DFT results

Formula & Method & Remark & Energy barrier for migration along [001] of the pair formed by Nb on an Ir site and an Ir vacancy [eV] & Barrier to niobium migration by an interstitial or interstitialcy mechanism along [001] [eV] & Barrier to niobium migration by an interstitial or interstitialcy mechanism along [1-20] [eV] \\
\hline
diffusion of Nb along the fcc Ir Σ5 (210)[001] symmetric tilt GB & PBEsol & the same calculation in r2SCAN missed its lab check & 2.02 & 2.01 & 2.40 \\